HSE06 predicts that tetragonal CdN₂Sn in I4₁/amd has a theoretical energy band gap of 0.00 eV.

LC-ωPBE gives triclinic C₄₈H₂₀Cl₄ in P1̄ (at 2 GPa) a theoretical energy band gap of 6.37 eV.

GW (G0W0@r2SCAN) predicts that triclinic C₁₀H₅Cl₂NO₂ in P1̄ (at 3 GPa) has a theoretical energy band gap of 4.64 eV.

TPSS gives LaPdGa in P-6m2 a theoretical energy band gap of 0.00 eV.

BEEF-vdW gives rhombohedral NiPt in R3̄m (spins alternating (11-20) planes) a theoretical energy band gap of 0.00 eV. Experimentally, Pt0.5Ni0.5 (alloy, disordered fcc, Fm-3m) has a band gap of 0 eV (a metal, no gap).

LC-ωPBE predicts that orthorhombic ordered CuGa₀.₅Al₀.₅Se₂ in Aem2 (+2.4% biaxial strain in the (001) plane) has a theoretical energy band gap of 5.48 eV. When unstrained CuGa0.5Al0.5Se2 (alloy) is measured, the band gap is 2.21 eV (single crystal, 10 K, from A exciton series, wavelength-modulated reflectivity).

optB86b-vdW gives tetragonal CO₂ in P4₂/mnm a theoretical energy band gap of 6.45 eV.

TM predicts that CsRbHgTe in F-43m has a theoretical energy band gap of 1.96 eV.

WC gives orthorhombic Au₂Cu in Cmcm a theoretical energy band gap of 0.00 eV.

BEEF-vdW predicts that rhombohedral CuInSn₆ in R3̄ has a theoretical energy band gap of 0.00 eV.

PBE0 predicts that cubic Li₂O in Fm3̄m has a theoretical energy band gap of 7.39 eV. In the lab, Li2O (Fm-3m) shows a band gap of 8.0 eV (single crystal).

HSE12s gives Pb3CdSe4 in P4/mmm a theoretical energy band gap of 0.34 eV.

GFN1-xTB (tight binding) gives trigonal CGe₃Si₂ in P3m1 (+2% biaxial strain in the (10-10) plane, other dimensions held) a theoretical energy band gap of 0.00 eV.

HSE06 predicts that monoclinic Mg₂PbS₄Zn in Pm has a theoretical energy band gap of 1.82 eV.

LDA predicts that trigonal Al₃Co₄Ti₂ in P3̄m1 has a theoretical energy band gap of 0.00 eV.

HISS predicts that tetragonal Bi₂PSc₄Se in P4/mmm has a theoretical energy band gap of 0.00 eV.